DFT results

| crystal | case | theory | remark | mean adsorption energy (per adsorbate, negative for favorable adsorption) at a surface density of 11.6 nm⁻² [eV] |
|---|---|---|---|---|
| CH3 on Ir(111) | surface cell area 1.03 nm² | rev-vdW-DF2 | a forced packing, past saturation | -1.54 |